Calculated properties

Crystal, Case, Method, Remark, Result
methylated amorphous SiO₂ with 2.8 Si-CH₃/nm² and 1.4 OH/nm² (model of SiOCH), "reaction OH* + FC6H4NH2 → C6H5FN* + H2O, 1.45 nm² cell", optB88-vdW//r2SCAN+rVV10, r2SCAN+rVV10 missed its lab check on barriers; one patch of a glass that a learned potential made; the slab may have a lower form, activation barrier (from the adsorbed state) 1.87 eV; transition-state energy (relative to the separated reactants) 0.72 eV
amorphous Si₃N₄ with 4.3×10¹⁴ cm⁻² NH₂ and 4.3×10¹⁴ cm⁻² NH, "reaction OctPO3H2 → C8H18O3P* + H* (by O-H scission, opening one of the surface's Si-N bonds; OctPO3H2 = octylphosphonic acid), 2.33 nm² cell", optB88-vdW//r2SCAN+rVV10, r2SCAN+rVV10 missed its lab check on barriers; a higher saddle may lie on the way; its edge-sharing tetrahedra may be unusually reactive; one patch of a glass that a learned potential made; the slab has a lower form, activation barrier (from the adsorbed state) 0.08 eV; transition-state energy (relative to the separated reactants) -1.94 eV; largest barrier from a minimum on the path itself 0.18 eV
Si(001)-(2×1)-Cl surface with the in-plane lattice strained +3.0% from its unstrained value, "reaction H(g) + Cl* → HCl(g) (abstraction by a radical) at a surface Si atom, 2.51 nm² cell", HSE06-D3(BJ)//r2SCAN+rVV10, r2SCAN+rVV10 missed its lab check on barriers, "activation barrier (from the adsorbed state) 0.36 eV; transition-state energy (relative to the separated reactants) 0.34 eV; reverse barrier (from the adsorbed products) 0.93 eV; overall barrier (largest rise from any state to a later one, desorption included) 0.36 eV"
clean TiN(100), "reaction MoOCl4 → MoOCl3* + Cl* at a full inhibitor layer of butylphosphonic acid (bound by BuPO3H2 → PC4H10O3* + ½ H2; 5.6 per nm²), less one molecule per cell,, 1.78 nm² cell", optB88-vdW//r2SCAN+rVV10, "not checked against measurements; from a constrained structure, not a true saddle; its electronic state is in doubt; the adsorbed precursor is ionized, so this holds only at about one per cell", activation barrier (from the adsorbed state) 0.70 eV
"4H-SiC(0001), with one H on each top Si atom", "reaction Si-H* + Si2Cl6 → Si-Si(SiCl3)Cl2* + HCl (ligand exchange on a hydrogen-ended surface; SiCl3 = trichlorosilyl), 0.98 nm² cell", HSE06-D3(BJ)//r2SCAN+rVV10 with a ωB97M-V cluster correction, not checked against measurements; on the hexagonally stacked one of this polytype's two terraces, "activation barrier (from the adsorbed state) 3.82 eV; transition-state energy (relative to the separated reactants) 3.24 eV; reverse barrier (from the adsorbed products) 2.55 eV; overall barrier (largest rise from any state to a later one, desorption included) 3.82 eV"
"otherwise bare Si₀.₅Ge₀.₅(001)-2×1 surface, biaxially strained by −2.0% to match the in-plane lattice of Si", "reaction SiCl2* → SiCl* + Cl* (decomposition of an adsorbed fragment; the group's Cl moves to a surface Si atom that is two bonds from its site) bridging the two atoms of one dimer (Si and Si), 2.36 nm² cell", r2SCAN+rVV10, this method missed its lab check on barriers; one random arrangement of the alloy, activation barrier 0.53 eV; reverse barrier 0.55 eV
clean α-Al₂O₃(0001), "etch step *Al + *OH + HCl(g) → *Al-Cl + H2O(g) (HCl turning OH into H2O; once the site has reacted with 1 HCl), 1.37 nm² cell", r2SCAN+rVV10, not checked against measurements; a barrierless path may exist; the barrier may be largely the molecule's release from another site, "activation barrier (from the adsorbed state) 0.61 eV; transition-state energy (relative to the separated reactants) -0.31 eV; reverse barrier (from the adsorbed products) 0.61 eV; overall barrier (largest rise from any state to a later one, desorption included) 1.58 eV"
amorphous TiO2 with 4.1 OH per nm², "reaction OH* + EtOH → OEt* + H2O (EtOH = ethanol), 1.46 nm² cell", HSE06-D3(BJ)//r2SCAN+rVV10, r2SCAN+rVV10 missed its lab check on barriers; a lower path may exist; one patch of a glass that a learned potential made; the saddle may be that of another motion, activation barrier (from the adsorbed state) 0.65 eV; transition-state energy (relative to the separated reactants) -0.53 eV
Ge(110) surface with all other surface sites capped by H, "reaction GeH3* → GeH* + H2(g) (elimination from an adsorbed fragment; the group's H leaves with one of its own H atoms) at two bonded surface atoms (Ge-GeH3 and Ge-H), 1.36 nm² cell", ωB97M-V//r2SCAN+rVV10 with a CCSD(T) cluster correction, not checked against measurements; a higher saddle may lie on the way; a lower path may exist; the saddle covers only part of the step; the surface rearranged as it relaxed, activation barrier 1.92 eV; reverse barrier (from the adsorbed products) 0.44 eV
"GaN(0001), with three Cl for every four top Ga atoms", "etch step *GaCl + *N + HF(g) + HF(g) → *GaCl-F + *N-H + HF(g) (HF splitting its H-F bond over GaCl and N, with a second HF as the proton's relay), at a site where one N atom starts bonded to Ga at 1.93, Ga at 1.94, Ga at 1.95, Ga at 1.98 Å, 1.05 nm² cell", r2SCAN+rVV10, not checked against measurements; a higher saddle may lie on the way; other bonds change too; the polar slab has an unscreened field; the saddle covers only a later part of the step, "activation barrier (from the adsorbed state) 1.86 eV; transition-state energy (relative to the separated reactants) 0.66 eV; overall barrier (largest rise from any state to a later one, desorption included) 1.86 eV"